First-principles data

DFT (PBE) gives AgAu2N [P4/mmm] (+1% biaxial strain in the (001) plane) a mean in-plane normal stress in the tension-positive convention of 2.204 GPa.
DFT-LDA predicts that wurtzite magnesium telluride (+0.8% isotropic strain within the (11-20) plane) has a mean in-plane normal stress in the tension-positive convention of 0.403 GPa.
DFT-LDA gives GeSi2N4 [R3m] (+2.4% isotropic strain within the (11-20) plane) a mean in-plane normal stress in the tension-positive convention of 15.81 GPa.
r2SCAN meta-GGA predicts that SiGe2N4 [P2_1/m] (+1.5% biaxial strain in (001), no Poisson relaxation) has a mean in-plane normal stress in the tension-positive convention of 7.251 GPa.
r2SCAN meta-GGA predicts that ordered Ge1.5Si1.5N4 [Imm2] (+3% biaxial strain in (001), no Poisson relaxation) has a mean in-plane normal stress in the tension-positive convention of 17.17 GPa.
DFT (PBEsol) predicts that ordered Si0.5Ge0.5 [P3m1] (-3% isotropic strain within the (11-20) plane) has a mean in-plane normal stress in the tension-positive convention of -5.257 GPa.
DFT (PBEsol) gives Nb2Ta2HfN5 [I4mm] (-1.6% isotropic strain within the (001) plane) a mean in-plane normal stress in the tension-positive convention of -14.80 GPa.
DFT (PBEsol) predicts that La-123 (LaBCO) (+3% biaxial strain in (001), no Poisson relaxation) has a mean in-plane normal stress in the tension-positive convention of 8.509 GPa.
PBE+D3(BJ) predicts that HfSeS [P-3m1] (-3% isotropic strain within the (0001) plane) has a mean in-plane normal stress in the tension-positive convention of -4.608 GPa.
DFT (PBE) predicts that Ni2CoCu3P3 [Amm2] (-1.5% biaxial strain in (010), no Poisson relaxation) (remark: doubtful) has a mean in-plane normal stress in the tension-positive convention of -5.933 GPa.
DFT (PBEsol) predicts that ordered In0.375Al0.625Sb [Cm] (+3% biaxial strain in (010), no Poisson relaxation) has a mean in-plane normal stress in the tension-positive convention of 3.091 GPa.
r2SCAN meta-GGA predicts that TiSiN2O [Cc] (+2.4% biaxial strain in (010), no Poisson relaxation) has a mean in-plane normal stress in the tension-positive convention of 7.308 GPa.